Computed values

pair of neutral Mn and Se atoms in vacuum, lowest electronic state found by scalar-relativistic r2SCAN => energy of the next electron configuration found above the lowest (0.8 Å apart) 0.78 eV, energy of the next electron configuration found above the lowest (1 Å apart) 0.04 eV, energy of the next electron configuration found above the lowest (1.1 Å apart) 0.08 eV, energy of the next electron configuration found above the lowest (1.2 Å apart) 0.01 eV, energy of the next electron configuration found above the lowest (1.3 Å apart) 0.17 eV, energy of the next electron configuration found above the lowest (1.4 Å apart) 0.35 eV
gas-phase negative ion formation via e⁻ + CoCl(NH2) → Co(NH2) + Cl⁻ by CCSD(T)//ωB97X-D3(BJ) (remark: not checked against measurements) => thermochemical threshold energy at 0 K 1.08 eV